Simulation summary

A sheet of Mo3S4Se2 (+1% biaxial strain in its plane) was studied in HSE06@PBE, where its theoretical band gap equals 2.25 eV.
ZrTiN2 [P4/mmm, no. 123] (under biaxial strain of +1.2% in the (001) plane) was studied in PW91, where its theoretical band gap equals 0.00 eV.